Within rev-vdW-DF2, Pt(CH2CHCH2) on Pt(111) (remark: this method missed its lab check) is found to have a reaction energy of formation from solid platinum, gaseous CH4 and gaseous H2 of 2.45 eV. Within GGA-PBEsol, Gd- and F-doped o-ZrO2 (Pca2₁), Gd on 12.5% of cation sites and F on 6.25% of anion sites (0 GPa, Zr28Gd4O60F4 quasirandom supercell, single configuration, single domain, 1-axis on the long axis, 3-axis on the polarization vector as defined from cubic fluorite) (remark: not checked against measurements) is found to have an elastic stiffness constant C11 of 339 GPa, an elastic stiffness constant C22 of 351 GPa, an elastic stiffness constant C33 of 346 GPa, an elastic stiffness constant C23 of 126 GPa, an elastic stiffness constant C13 of 112 GPa and an elastic stiffness constant C12 of 138 GPa. Within harmonic transition-state theory on optB88-vdW//rev-vdW-DF2, the surface step SiH3SiH2(ads) → SiH3(ads) + SiH2(ads) on CsCl-structured RuSi(110) with mixed Ru/Si termination (remark: the same calculation in rev-vdW-DF2 missed its lab check on barriers; a bond is so stretched that an adsorbate may be little more than its pieces) is found to have a 200 °C forward rate constant, log10(k/s⁻¹) of 4.8, a 300 °C forward rate constant, log10(k/s⁻¹) of 6.3 and a 400 °C forward rate constant, log10(k/s⁻¹) of 7.4. A C atom (bonded to H and 2 C, and to 3 Ru of the surface; one of 2 alike) of intact adsorbed MgCp2 on bare Ru(0001) (coverage 0.99 per nm²) was studied in RPBE ΔSCF on r²SCAN+rVV10 geometries (remark: its lab check passed, but had no case like this; partly dissociated, with a bond stretched by over 18%), where its BE(C 1s) relative to the Fermi edge with single-line experimental calibration equals 284.93 eV. Within RPBE//rev-vdW-DF2, the elementary step H2* + Br* → HBr* + H* on Mo3Si(110) with Si termination (remark: the top lies below the separated reactants or products) is found to have an activation barrier from reactants adsorbed at infinite separation of 1.12 eV. An O atom (bonded to 2 In and 2 Zn; 3.13 Å from the defect) at interstitial H (charge +1; as a hydroxyl; nearest metals Zn at 2.4 Å, Zn at 2.6 Å, In at 2.7 Å, Ga at 3.0 Å and In at 3.0 Å) in a-InGaZnO4 obtained at a quenching rate of 270 K ps⁻¹ was studied in r²SCAN (remark: such values missed their lab check; a learned potential made the glass; includes a lasting rearrangement of the glass), where its NQCC C_Q for ¹⁷O equals 2.78 MHz and its η (EFG) equals 0.58. Within r²SCAN, an In atom (bonded to 5 O; 2.53 Å from the defect) at an O vacancy holding one H (charge -1; as H on metal; the missing O was bonded to 3 In and 1 Zn; nearest metals Zn at 1.8 Å, In at 1.8 Å, In at 2.2 Å, Zn at 2.9 Å and In at 3.2 Å) in a-InZnO (In:Zn = 2:1) (remark: not checked against measurements; a learned potential made the glass; it may ionize in a larger cell; metals trap two of the electrons, and in HSE06 such forms are almost never as stable as charge +1; without the cell's charged background, about 0.2 eV higher per unit of positive charge; with the core hole its sign may differ) is found to have an initial-state In 1s core-level binding energy shift relative to the In average in the defect-free film of -0.38 eV and an initial-state chemical shift of the In 1s XPS binding energy from the same atom's defect-free value of -0.28 eV. the gas-phase ion-pair formation e⁻ + Et2S → CH3CH2SCH2⁺ + CH3⁻ + e⁻ (parent molecule: diethyl sulfide) was studied in CCSD(T)//ωB97X-D3(BJ) (remark: not checked against measurements), where its minimum energy thermochemically required for the reaction at 0 K equals 10.21 eV. the gas-phase reaction IrCp(CO)(PF3) → IrCp(PF3) + CO was studied in ωB97M(2)//PBE0-D3(BJ) (remark: not checked against measurements), where its BDE_298 equals 306.3 kJ mol⁻¹. the gas-phase dissociative ionization e⁻ + Mo(PMe3) → Mo⁺ + PMe3 + 2 e⁻ was studied in r²SCAN-D4//ωB97X-D3(BJ) (remark: not checked against measurements; a ground state's spin is unsure), where its minimum energy thermochemically required for the reaction at 0 K equals 7.93 eV. Within r²SCAN-D4//ωB97X-D3(BJ), the gas-phase ion-pair formation e⁻ + CCl2Br → CCl2⁺ + Br⁻ + e⁻ (remark: not checked against measurements) is found to have a minimum energy thermochemically required for the reaction at 0 K of 8.02 eV. Within r²SCAN+rVV10//rev-vdW-DF2, an adlayer of atomic Si on Si/Ti-terminated Ti5Si3(0001) (1.44 nm² cell) (remark: not checked against measurements; at best metastable in rev-vdW-DF2; run without spin, with rev-vdW-DF2's change with spin added; the program warned about an electronic state) is found to have an E_f per adsorbate at 19.4 nm⁻² (average, referenced to SiH4(g) and H2(g)) of -0.07 eV. Within HSE, interstitial N in wurtzite GaN (space group P63mc) (charge +2, spin 1/2, about C1 symmetry, nucleus: N with 4 Ga at 1.88 to 1.96 Å, 3.69 Å from the atom with the most spin) is found to have an atomic p spin population ρp (PAW sphere) of 0.017 electrons. Within r²SCAN+rVV10//rev-vdW-DF2, the reaction CNH* → CN* + H* on Si/Ti-terminated C54-TiSi2(131) (axes a < b < c) (remark: the same calculation in rev-vdW-DF2 missed its lab check) is found to have an activation energy (Ea) relative to the adsorbed reactant state of 1.01 eV. The complex formed by substitutional C and substitutional N in silicon (Si) (q = -1, C3v) was studied in PBEsol at r²SCAN's lattice, where its C–Si separation averaged over 3 neighbours of the defect's carbon atom (64-site supercell, single-k-point sampling) equals 1.876 Å and its N–Si separation averaged over 3 neighbours of the defect's nitrogen atom (64-site supercell, single-k-point sampling) equals 1.840 Å. Within PBE0-D3(BJ)//ωB97X-D3(BJ), gaseous GeCl2(OiPr) (name: dichloro(isopropoxo)germanium) (remark: not checked against measurements) is found to have a vertical ionization energy of 8.89 eV, a vertical EA of 2.32 eV, an AEA of 3.41 eV and a first VDE of the corresponding monoanion of 4.21 eV. Within r²SCAN, a freestanding 1.69 nm (111) film of AlPt (space group P213, cubic) (asymmetric slab of 24 atomic layers, Pt-terminated top surface cut 0.87 Å above the next Al layer) is found to have a N(EF) of 0.266 states/(eV atom). Within GGA-PBEsol, rutile TiO2 with 1 Ti replaced by Al and 1 O by F in a supercell of 8 formula units ((001) epilayer, +2% biaxial strain, most stable atomic arrangement identified, sp. gr. Cm, ideal rutile crystal axes chosen so that a ≤ b) (remark: the same calculation in PBEsol on the r2SCAN+rVV10 structure missed its lab check) is found to have an ε∞,aa of 6.00, an optical dielectric constant along the b axis of 6.00 and an ε^∞_cc of 7.28. Within rev-vdW-DF2//PBE0-D3(BJ), the gas-phase reaction Zn(C2H5)Br → ZnHBr + C2H4 (remark: the same calculation in ωB97M-V missed its lab check on main-group barriers) is found to have a ΔH‡(298 K), single step of 204.3 kJ mol⁻¹. Within HSE, P incorporated on the Si sublattice in beta-silicon nitride (charge 0, spin 1/2, about C1 symmetry, nucleus: Si with 4 N at 1.73 to 1.79 Å, 2.59 Å from the atom with the most spin) (remark: this charge is never the stable one; the isotropic part lacks core polarization) is found to have a ²⁹Si HFC Axx (principal value of smallest magnitude) of 9.17 MHz, a middle principal silicon-29 HFC value by magnitude of 9.60 MHz and a largest-magnitude principal value of the ²⁹Si hyperfine tensor of -15.9 MHz. Within r²SCAN+rVV10//rev-vdW-DF2, the reaction H2O* → OH* + H* on Rh(211) (remark: the same calculation in rev-vdW-DF2 missed its lab check; the slab's lower magnetic state isn't used) is found to have an activation energy (Ea) relative to the adsorbed reactant state of 0.65 eV and a saddle-point energy with respect to the gaseous reactant of -0.15 eV. the polar Pca2₁ phase of Hf0.5Zr0.5O2 with 12.5 cat.% Ce ((111) film, -2% epitaxial strain, one Hf14Zr14Ce4O64 SQS supercell) was studied in DFT-LDA (remark: not checked against measurements), where its unit-cell dimension a equals 5.176 Å, its cell parameter b equals 5.024 Å and its cell parameter c equals 5.060 Å. Within a collision-limit estimate on ωB97M-V//PBE0-D3(BJ), the gas-phase reaction Zr(NMe2)(OH)3 → Zr(NMe2)(OH)2 + OH (remark: not checked against measurements) is found to have an upper limit of log10 k∞ (k∞ in s⁻¹) at 200 °C of -40.3, an upper limit of log10 k∞ (k∞ in s⁻¹) at 300 °C of -30.4 and an upper limit of log10 k∞ (k∞ in s⁻¹) at 400 °C of -23.4. Within r²SCAN + T-matrix and Boltzmann transport, Fe incorporated on the Zn sublattice in zinc oxide (ZnO) (charge state +1, 5 unpaired electrons, free-carrier scattering neglected, defect concentration 1 × 10²⁰ cm⁻³) (remark: this method missed its lab check on dopants that give free carriers; leaves out scattering by the defect's spin or reorientation; the longest shear waves are probably too slow) is found to have an average phonon-defect relaxation rate 1/τ at 0.5 THz, mass mismatch only of 0.00026 ns⁻¹ and an average phonon-defect relaxation rate 1/τ at 1 THz, mass mismatch only of 0.0039 ns⁻¹.